| crystal | system | functional | remark | result |
|---|---|---|---|---|
| substitutional B on the Ge/Si site at the PtSi(110)/Si₀.₅Ge₀.₅(111) interface | 1.25×10¹⁴ per cm² | r2SCAN meta-GGA | an idealized interface; this method failed its lab check | ΔE vs. main interface site (Si site, PtSi atomic layer 1) 0.00 eV; site energy when replacing silicon in the interior of PtSi, with the main interface site taken as zero 0.92 eV |
| GaAs/Ge(110) heterojunction with C replacing an interfacial Ge atom | 1.46×10¹⁴ per cm² | HSE06 hybrid DFT | - | relative energy when substituting for Ge in the bulk-like region of Ge (main interface site = 0) 0.21 eV; E(Ge site, 1st atomic layer of Ge) − E(main interface site) 0.00 eV |